Computed values

| Compound | System | Theory | Remark | Result |
|---|---|---|---|---|
| hydrogen–molybdenum neutral-atom pair in isolation | head-on approach along the lowest potential curve found, at the stated c.m. energy | scalar-relativistic MP2 | not checked against measurements | distance of closest approach (at 1000 eV) 0.1849 Å; distance of closest approach (at 3000 eV) 0.0986 Å |
| an isolated pair of neutral Os and Pt atoms | lowest electronic state found, head-on collision, by centre-of-mass energy | scalar-relativistic CCSD(T) | not checked against measurements; lacks spin-orbit coupling, which matters here; less sure, as one determinant describes the pair poorly | distance of closest approach (at 1 eV) 1.859 Å |
| an isolated pair of neutral F and Cl atoms | lowest electronic state found, head-on collision, by centre-of-mass energy | scalar-relativistic ωB97M-V | not checked against measurements | distance of closest approach (at 1 eV) 1.272 Å; distance of closest approach (at 3 eV) 1.216 Å; distance of closest approach (at 10 eV) 1.098 Å; distance of closest approach (at 30 eV) 0.944 Å; distance of closest approach (at 100 eV) 0.749 Å; distance of closest approach (at 300 eV) 0.563 Å |
| copper–tin neutral-atom pair in isolation | head-on approach along the lowest potential curve found, at the stated c.m. energy | scalar-relativistic r²SCAN | not checked against measurements | distance of closest approach (at 1000 eV) 0.625 Å; distance of closest approach (at 3000 eV) 0.4516 Å |
| nickel–cadmium neutral-atom pair in isolation | head-on approach along the lowest potential curve found, at the stated c.m. energy | scalar-relativistic Hartree-Fock | not checked against measurements | distance of closest approach (at 3 eV) 2.092 Å; distance of closest approach (at 10 eV) 1.692 Å; distance of closest approach (at 30 eV) 1.394 Å; distance of closest approach (at 100 eV) 1.100 Å; distance of closest approach (at 300 eV) 0.846 Å; distance of closest approach (at 1000 eV) 0.614 Å |
| hydrogen–phosphorus neutral-atom pair in isolation | head-on approach along the lowest potential curve found, at the stated c.m. energy | scalar-relativistic r²SCAN | not checked against measurements | distance of closest approach (at 1000 eV) 0.1138 Å; distance of closest approach (at 3000 eV) 0.0518 Å |
| palladium–cadmium neutral-atom pair in isolation | head-on approach along the lowest potential curve found, at the stated c.m. energy | scalar-relativistic r²SCAN | not checked against measurements | distance of closest approach (at 1 eV) 2.011 Å; distance of closest approach (at 3 eV) 1.898 Å; distance of closest approach (at 10 eV) 1.706 Å; distance of closest approach (at 30 eV) 1.483 Å; distance of closest approach (at 100 eV) 1.207 Å; distance of closest approach (at 300 eV) 0.950 Å |
| magnesium–xenon neutral-atom pair in isolation | head-on approach along the lowest potential curve found, at the stated c.m. energy | scalar-relativistic PBE0 | not checked against measurements | distance of closest approach (at 1 eV) 2.632 Å; distance of closest approach (at 3 eV) 2.200 Å; distance of closest approach (at 10 eV) 1.782 Å; distance of closest approach (at 30 eV) 1.426 Å; distance of closest approach (at 100 eV) 1.052 Å; distance of closest approach (at 300 eV) 0.788 Å |